When aluminum indium gallium oxide (Al₂InGaO₆) (R3) ((0001) biaxial strain, ε = -1%) is calculated with DFT-PBE, the strain component in the direction normal to (0001) is 0.643 %.

When ordered In<sub>0.5</sub>Ga<sub>0.5</sub>P (P3m1) ((0001) in-plane biaxial strain of -0.8%) is calculated with DFT-PBEsol, the strain component in the direction normal to (0001) is 0.376 %.

We ran DFT (LDA) on AlZnScO<sub>4</sub> (R3m) ((0001) in-plane biaxial strain of +1.5%) and found that its strain component in the direction normal to (0001) is -1.311 %.

When ZrSi<sub>2</sub>N<sub>4</sub> (R3m) ((0001) in-plane biaxial strain of +3.6%) is calculated with DFT-PBEsol (remark: doubtful), the strain component in the direction normal to (0001) is -6.152 %.

We ran DFT-PBEsol on AlGa<sub>4</sub>PAs<sub>4</sub> (R3m) ((0001) in-plane biaxial strain of +2%) and found that its strain component in the direction normal to (0001) is -0.915 %.

We ran DFT-PBE on GeSi<sub>5</sub>C<sub>6</sub> (P3m1) ((0001) in-plane biaxial strain of -1.5%) and found that its strain component in the direction normal to (0001) is 0.317 %.

We ran DFT-PBEsol on ordered ZnS<sub>0.5</sub>Se<sub>0.5</sub> (P3m1) ((0001) in-plane biaxial strain of -1.2%) and found that its strain component in the direction normal to (0001) is 0.775 %.

When MoW<sub>3</sub>SSe<sub>7</sub> (P3m1) ((0001) in-plane biaxial strain of -1%) is calculated with rev-vdW-DF2, the strain component in the direction normal to (0001) is 0.461 %.

We ran PBE+D3(BJ) on HfNCl (R-3m) ((0001) in-plane biaxial strain of +1%) and found that its strain component in the direction normal to (0001) is -0.735 %.

We ran rev-vdW-DF2 on WNbSe<sub>3</sub>Te (P3m1) ((0001) in-plane biaxial strain of +2%) and found that its strain component in the direction normal to (0001) is -0.905 %.

When FeCo3S8 (R-3) (+2% biaxial strain in the (0001) plane) is calculated with DFT-PBE, the strain component in the direction normal to (0001) is -1.321 %.

We ran DFT-PBE on rhodochrosite (MnCO3) (R-3c) (-1% biaxial strain in the (0001) plane) and found that its strain component in the direction normal to (0001) is 1.145 %.

We ran DFT-r2SCAN on ordered ZnS<sub>0.625</sub>Se<sub>0.375</sub> (P3m1) ((0001) in-plane biaxial strain of -1%) and found that its strain component in the direction normal to (0001) is 0.613 %.

When W4SSe7 (P3m1) (-1% biaxial strain in the (0001) plane) is calculated with PBE+D3(BJ), the strain component in the direction normal to (0001) is 0.400 %.

We ran PBE+D3(BJ) on VSnS2Se2 (P3m1) (+2.25% biaxial strain in the (0001) plane) and found that its strain component in the direction normal to (0001) is -1.896 %.

When In<sub>5</sub>Cl<sub>9</sub> (R-3c) ((0001) in-plane biaxial strain of -1.2%) is calculated with DFT-PBEsol, the strain component in the direction normal to (0001) is 0.735 %.

We ran DFT-PBE on CuAgCl<sub>2</sub> (P3m1) ((0001) in-plane biaxial strain of -1.2%) and found that its strain component in the direction normal to (0001) is 1.217 %.

When ZrHf<sub>3</sub>S<sub>4</sub>Se<sub>4</sub> (P3m1) ((0001) in-plane biaxial strain of +2.4%) is calculated with PBE+D3(BJ), the strain component in the direction normal to (0001) is -1.034 %.

When ordered MoS<sub>1.5</sub>Te<sub>0.5</sub> (P-6m2) ((0001) in-plane biaxial strain of -2%) is calculated with PBE+D3(BJ), the strain component in the direction normal to (0001) is 0.844 %.

We ran DFT-PBEsol on Mn<sub>2</sub>ScSb<sub>2</sub> (P-3m1) ((0001) in-plane biaxial strain of +1.2%) and found that its strain component in the direction normal to (0001) is -1.221 %.

We ran DFT-PBEsol on AgKBr<sub>2</sub> (P-3m1) ((0001) in-plane biaxial strain of +0.75%) and found that its strain component in the direction normal to (0001) is -0.624 %.

When PdRb<sub>2</sub>C<sub>2</sub> (P-3m1) ((0001) in-plane biaxial strain of -1.5%) is calculated with DFT-PBE, the strain component in the direction normal to (0001) is 0.141 %.

When AlGaInScO<sub>6</sub> (R3) ((0001) in-plane biaxial strain of -3%) is calculated with DFT-PBE, the strain component in the direction normal to (0001) is 2.393 %.

When Nb<sub>2</sub>SSe<sub>2</sub>Te (P3m1) ((0001) in-plane biaxial strain of +1%) is calculated with PBE+D3(BJ), the strain component in the direction normal to (0001) is -0.459 %.

We ran DFT-PBEsol on GeSb<sub>2</sub>Te<sub>4</sub> (R-3m) ((0001) in-plane biaxial strain of -0.5%) and found that its strain component in the direction normal to (0001) is 0.598 %.

When GaAgNi<sub>8</sub>Zr<sub>2</sub> (R3m) ((0001) in-plane biaxial strain of -1%) is calculated with DFT-PBE, the strain component in the direction normal to (0001) is 0.823 %.

When OsLiO<sub>3</sub> (R-3c) ((0001) in-plane biaxial strain of +0.75%) is calculated with DFT-PBE, the strain component in the direction normal to (0001) is -0.871 %.

We ran DFT-r2SCAN on SnSi5 (P3m1) (+2.4% biaxial strain in the (0001) plane) and found that its strain component in the direction normal to (0001) is -0.909 %.

When AlGa<sub>5</sub>As<sub>6</sub> (P3m1) ((0001) in-plane biaxial strain of -2.4%) is calculated with DFT-PBEsol, the strain component in the direction normal to (0001) is 1.169 %.

When klockmannite CuSe ((0001) in-plane biaxial strain of +2%) is calculated with DFT-PBEsol, the strain component in the direction normal to (0001) is -0.826 %.

When TiPbLa<sub>2</sub>O<sub>6</sub> (R-3) ((0001) in-plane biaxial strain of +3.6%) is calculated with DFT-PBE, the strain component in the direction normal to (0001) is -1.404 %.

We ran DFT-PBEsol on 2H-ZnSe ((0001) in-plane biaxial strain of +1%) and found that its strain component in the direction normal to (0001) is -0.595 %.